Simulation summary

Task: estimate the transition-state theory on optB88-vdW//r2SCAN+rVV10 result for the reaction MoO2Cl2 → MoO2Cl2* (between the inhibitors) at a full inhibitor layer of butylamine (bound by BuNH2 → C4H10N* + ½ H2; 5.9 per nm²), less one molecule per cell, on bare Mo(110) surface (1.54 nm² supercell, gas pressure 10 Pa) (remark: not checked against measurements; from a constrained structure, not a true saddle; the adsorbed precursor is ionized, so this holds only at about one per cell; the inhibitors move aside, over an unknown barrier; the top may be a constrained point on the way into the layer; with estimated vibrations).
Answer: base-10 logarithm of the unimolecular rate constant from the adsorbed state in s⁻¹ at 400 °C 1.8

Task: estimate the transition-state theory on optB88-vdW//r2SCAN+rVV10 result for the reaction O-H* + Ru(chd)(CO)3 → O-Ru(CO)3(chd·H)* (Ru(chd)(CO)3 = tricarbonyl(1,3-cyclohexadiene)ruthenium) at a full inhibitor layer of (dimethylamino)trimethylsilane (bound by SiMe3(NMe2) + H* → SiC3H9* + C2H7N; 2.8 per nm²), less one molecule per cell, on amorphous SiO2 film surface with an areal OH density of 4.1/nm² (1.45 nm² supercell, gas pressure 10 Pa) (remark: not checked against measurements; one patch of a glass that a learned potential made; the slab has a lower form; with estimated vibrations).
Answer: base-10 logarithm of the unimolecular rate constant from the adsorbed state in s⁻¹ at 250 °C -5.4

Task: estimate the transition-state theory on rev-vdW-DF2//r2SCAN+rVV10 result for the reaction N-H* + MoCl5 → N-MoCl4* + HCl at a full inhibitor layer of 1,2-ethanedithiol (bound by ethanedithiol + NH2* → C2H5S2* + NH3; 3.4 per nm²), less one molecule per cell, on amorphous Si3N4 with 4.3 NH2 and 4.3 NH per nm² (1.16 nm² cell, gas at 10 Pa) (remark: not checked against measurements; an unconfirmed saddle; its edge-sharing tetrahedra may be unusually reactive; one patch of a glass that a learned potential made; the reference layer relaxed to a lower form; the slab has a lower form; with estimated vibrations).
Answer: base-10 logarithm of the unimolecular rate constant from the adsorbed state in s⁻¹ at 400 °C 1.9

Q: What does transition-state theory on optB88-vdW//r2SCAN+rVV10 give for the reaction Hf(NMe2)4 → Hf(NMe2)3* + NMe2* (Hf(NMe2)4 = tetrakis(dimethylamido)hafnium) at a full inhibitor layer of trichloro(propyl)silane (bound by Si(nPr)Cl3 → SiC3H7Cl2* + Cl*; 2.0 per nm²) on bare Cu(111) (1.48 nm² cell, gas at 10 Pa) (remark: not checked against measurements; the inhibitors move aside, over an unknown barrier; with estimated vibrations)?
A: The base-10 logarithm of the unimolecular rate constant from the adsorbed state in s⁻¹ at 250 °C is 3.0.

Task: estimate the transition-state theory on ωB97M-V//r2SCAN+rVV10 result for the reaction MoOF4 → MoOF3* + F* on hydroxylated monoclinic ZrO2(-111), with 4.5 bridging OH per nm² (1.33 nm² cell, gas at 10 Pa) (remark: r2SCAN+rVV10 missed its lab check on sticking probabilities; includes a rearrangement of the surface; with estimated vibrations).
Answer: base-10 logarithm of the unimolecular rate constant from the adsorbed state in s⁻¹ at 250 °C -2.1

Task: estimate the transition-state theory on HSE06-D3(BJ)//r2SCAN+rVV10 result for the reaction O-H* + MoCl5 → O-MoCl4* + HCl at a full inhibitor layer of (dimethylamino)trimethylsilane (bound by SiMe3(NMe2) + H* → SiC3H9* + C2H7N; 2.7 per nm²) on amorphous WO3 with 4.1 OH per nm² (a model of tungsten's native oxide) (1.46 nm² cell, gas at 10 Pa) (remark: not checked against measurements; from a constrained structure, not a true saddle; its electronic state is in doubt; may be too low, as electrons probably enter the slab's coarsely sampled conduction band; one patch of a glass that a learned potential made; the true top may be higher; with estimated vibrations).
Answer: base-10 logarithm of the unimolecular rate constant from the adsorbed state in s⁻¹ at 400 °C -7.0

Task: estimate the transition-state theory on rev-vdW-DF2//r2SCAN+rVV10 result for the reaction [C6H13S]* + Hf(NMe2)4 → NMe2* + [C6H13S]Hf(NMe2)3 (Hf(NMe2)4 = tetrakis(dimethylamido)hafnium) at a full inhibitor layer of hexanethiol (bound by HexSH + OH* → C6H13S* + H2O; 4.2 per nm²) on amorphous HfO2 film surface with an areal OH density of 6.7/nm² (1.19 nm² supercell, gas pressure 10 Pa) (remark: not checked against measurements; from a constrained structure, not a true saddle; one patch of a glass that a learned potential made; the constraint may raise the top; the products lie above the transition state; with estimated vibrations).
Answer: base-10 logarithm of the unimolecular rate constant from the adsorbed state in s⁻¹ at 250 °C -14.9

Q: What does transition-state theory on HSE06-D3(BJ)//r2SCAN+rVV10 give for the reaction O-[C4H12NSi]* + HfCl4 → O-HfCl3* + [C4H12NSi]Cl at a full inhibitor layer of bis(dimethylamino)dimethylsilane (bound by SiMe2(NMe2)2 + H* → SiC4H12N* + C2H7N; 1.8 per nm²) on amorphous Al2O3 film surface with an areal OH density of 7.2/nm² (1.11 nm² supercell, gas pressure 10 Pa) (remark: not checked against measurements; an unconfirmed saddle; one patch of a glass that a learned potential made; the slab has a lower form; with estimated vibrations)?
A: The base-10 logarithm of the unimolecular rate constant from the adsorbed state in s⁻¹ at 250 °C is -8.0.

Q: What does transition-state theory on optB88-vdW//r2SCAN+rVV10 give for the reaction Mo(PhEt)2 → C16H19Mo* + H* (by C-H scission, with the H going to the surface's N; Mo(PhEt)2 = bis(ethylbenzene)molybdenum) on clean TiN (100) facet (1.16 nm² supercell, gas pressure 10 Pa) (remark: r2SCAN+rVV10 missed its lab check on sticking probabilities; crowded by its periodic images; with estimated vibrations)?
A: The base-10 logarithm of the unimolecular rate constant from the adsorbed state in s⁻¹ at 250 °C is 1.7.

Task: estimate the transition-state theory on rev-vdW-DF2//r2SCAN+rVV10 result for the reaction RuCp2 → Ru(C5H5)* + C5H5* (with further changes of bonds, opening one of the surface's Si-Si bonds; RuCp2 = bis(cyclopentadienyl)ruthenium) on H-capped silicon (100)-(2×1) surface, one H on each atom of the dimers (1.18 nm² supercell, gas pressure 10 Pa) (remark: this method missed its lab check on sticking probabilities; a higher saddle may lie on the way; other bonds change too; the saddle covers only part of the step; with estimated vibrations).
Answer: base-10 logarithm of the unimolecular rate constant from the adsorbed state in s⁻¹ at 250 °C -10.1

Task: estimate the transition-state theory on optB88-vdW//r2SCAN+rVV10 result for the reaction [S]* + MoF6 → F* + [S]MoF5* at a full inhibitor layer of butanethiol (bound by BuSH → C4H9* + S* + ½ H2; 2.7 per nm²) on bare W(110) surface (1.48 nm² supercell, gas pressure 10 Pa) (remark: not checked against measurements; from a constrained structure, not a true saddle; with estimated vibrations).
Answer: base-10 logarithm of the unimolecular rate constant from the adsorbed state in s⁻¹ at 400 °C 2.9

Q: What does transition-state theory on optB88-vdW//r2SCAN+rVV10 give for the reaction [C4H10O3P]H* + RuCp2 → [C4H10O3P]Ru(C5H5)* + CpH (RuCp2 = bis(cyclopentadienyl)ruthenium) at a full inhibitor layer of butylphosphonic acid (bound by BuPO3H2 → PC4H10O3* + ½ H2; 5.7 per nm²) on bare Ru(0001) surface (1.57 nm² supercell, gas pressure 10 Pa) (remark: not checked against measurements; from a constrained structure, not a true saddle; the reference layer relaxed to a lower form; with estimated vibrations)?
A: The base-10 logarithm of the unimolecular rate constant from the adsorbed state in s⁻¹ at 250 °C is -62.7.

Q: What does transition-state theory on optB88-vdW//r2SCAN+rVV10 give for the reaction SiMe3(NMe2) → SiMe3* + NMe2* (SiMe3(NMe2) = (dimethylamino)trimethylsilane) on bare CoSi2(111), ending in a Si-Co-Si trilayer (1.10 nm² cell, gas at 10 Pa) (remark: r2SCAN+rVV10 missed its lab check on sticking probabilities; with estimated vibrations)?
A: The base-10 logarithm of the unimolecular rate constant from the adsorbed state in s⁻¹ at 250 °C is 3.1.

Q: What does transition-state theory on ωB97M-V//r2SCAN+rVV10 give for the reaction O-H* + Ru(tmm)(CO)3 → O-Ru(CO)3(tmm·H)* (Ru(tmm)(CO)3 = tricarbonyl(trimethylenemethane)ruthenium) at a full inhibitor layer of trimethoxy(propyl)silane (bound by Si(nPr)(OMe)3 + H* → SiC5H13O2* + CH4O; 2.0 per nm²) on amorphous TiO2 with 4.1 OH per nm² (1.46 nm² cell, gas at 10 Pa) (remark: not checked against measurements; one patch of a glass that a learned potential made; with estimated vibrations)?
A: The base-10 logarithm of the unimolecular rate constant from the adsorbed state in s⁻¹ at 250 °C is -7.2.

Q: What does transition-state theory on HSE06-D3(BJ)//r2SCAN+rVV10 give for the reaction Hf(NMe2)4 → Hf(NMe2)3* + NMe2* (Hf(NMe2)4 = tetrakis(dimethylamido)hafnium) at a full inhibitor layer of 3-hexyne (bound by hexyne + H* → C6H11*; 2.8 per nm²), less one molecule per cell, on OH-covered Cu2O(100) (5.6 bridging OH per nm²), a model for native Cu oxide (1.43 nm² supercell, gas pressure 10 Pa) (remark: not checked against measurements; an unconfirmed saddle; with estimated vibrations)?
A: The base-10 logarithm of the unimolecular rate constant from the adsorbed state in s⁻¹ at 250 °C is -4.5.